Computed values

ZrSeTe, ultrathin sheet by PBEsol (remark: doubtful: the k-points may have missed a band edge, or a crossing of bands) → work function Φ 5.0 eV
monoclinic AlB5N6 (space group C2, #5) by DD-RSH-CAM → theoretical largest gap near EF 6.014 eV, theoretical E_gap (HOMO-LUMO) 6.014 eV
K2Rh2SeS3 (space group Cm) by r²SCAN → directionally averaged hole effective mass (harmonic mean) 1.354 mₑ, polycrystalline shear modulus in the Voigt-Reuss-Hill approximation 37.32 GPa, E_VRH 94.68 GPa, ΔE_mix vs. P-3m1 KRhSe2 and P-3m1 KRhS2 7.966 meV atom⁻¹, ν (Hill average) 0.269, longitudinal wave velocity of the polycrystalline aggregate 5.089 km/s
monoclinic Y5ZrSb6 (space group C2/m, #12) by r²SCAN → atomic volume 29 A^3/atom
orthorhombic PtAl3 (space group Pnma, #62) by PBEsol → atomic volume 16 A^3/atom
hexagonal CaNiCu4 (space group P-6m2, #187) by PET-OMat-S (machine-learned potential) → C44 52.07 GPa, ν (Hill average) 0.292
rhombohedral Sb2Se2Te (space group R3m, #160), Re substituting for Sb (Re_Sb) (next to 6 Se), 1 out of 14 by LDA → net μ_spin per cell 2 μ_B, highest spin moment of any atom 1.098 μ_B
tetragonal Nb2W (space group I4/mmm, #139) by PBEsol → N(E) within ~0.2 eV of EF 0.927 states/eV per atom, mean Fermi velocity ⟨vF⟩ 5.546 10⁵ m/s
Au2Ag (space group Pnma), (100) surface, 5.8 Å film by HISS → N(E) within ~0.2 eV of EF 0.243 states/eV per atom
tetragonal SrMgGaGe2 (space group I-4m2, #119), neutral vacancy on the Mg sublattice (V_Mg), supercell size: 25 atoms, reference: pure elements by r2SCAN+rVV10 → defect formation energy 1.2 eV
monoclinic InAl5PAs5 (space group Cm, #8) by PBEsol → directionally averaged hole effective mass (harmonic mean) 0.225 mₑ
Ba3InS4Cl (space group I4/mcm), neutral Li interstitial, 36-atom cell by r2SCAN+D4 → net μ_spin per cell 1 μ_B, highest spin moment of any atom 0.153 μ_B
tetragonal TaVW4 (space group P4/mmm, #123) by r2SCAN+SOC → N(E) within ~0.2 eV of EF 0.448 states/eV per atom
monoclinic Sr3RuC4 (space group C2/m, #12) by PET-OMat-S (machine-learned potential) → polycrystalline shear modulus in the Voigt-Reuss-Hill approximation 22.70 GPa, E_VRH 60.01 GPa, ν (Hill average) 0.321, longitudinal wave velocity of the polycrystalline aggregate 4.370 km/s, transverse elastic wave velocity in the polycrystal 2.242 km/s, elastic-constant Debye temperature TD 280.5 K
orthorhombic WTi2Al3 (space group Amm2, #38) by LAK → N(E) within ~0.4 eV of EF 0.628 states/eV per atom
trigonal In2Al4P3Sb3 (space group P3m1, #156) by HSE06 → theoretical largest gap near EF 0.420 eV, theoretical E_gap (HOMO-LUMO) 0.420 eV
tetragonal SrCaAg (space group I4mm, #107), (100) face, 5.7-Å-thick slab by r²SCAN → work function Φ 3.0 eV
Y2BiTe (space group R-3m) by AM05 (remark: doubtful: it includes the strain energy of another functional's geometry) → formation energy from the elements -1.2 eV/atom
hexagonal Sc2ZrAl6 (space group P6/mmm, #191), (10-10) face, 19.9-Å-thick slab by HSE06 → work function Φ 4.3 eV
tetragonal MgAu5As (space group P4/mmm, #123), Ag substituting for Au (Ag_Au) (10-fold site), 1 out of 20 by PET-OMat-S (machine-learned potential) → substitutional energy 0.1 eV
hexagonal BaAuGe (space group P6_3/mmc, #194), Zn substituting for Au (Zn_Au), 1 out of 8 by r²SCAN → substitutional energy 0.3 eV
NbMnRh6 (space group P4/mmm), Hf substituting for Nb, 1 in 4 by r²SCAN → cell parameter a 5.438 Å, lattice parameter c 3.844 Å, avg. dopant–NN distance (12 neighbors) 2.753 Å, ΔV/V (per-atom volumes) 0.503 %
rock salt tin telluride (space group Fm-3m, #225), Rh substituting for Sn (Rh_Sn), 1 out of 16 by HSE06 (remark: doubtful) → net μ_spin per cell 1 μ_B
Ti3C2Si MAX phase, Zn substituting for Ti (Zn_Ti) (6-fold site), 1 out of 24 by rMS-RPBEl → N(E) within ~0.4 eV of EF 0.283 states/eV per atom